First-principles data

Li4ZrS4 (space group I-42m) was studied in TASK, where its harmonic mean of the directional hole effective masses equals 1.717 mₑ.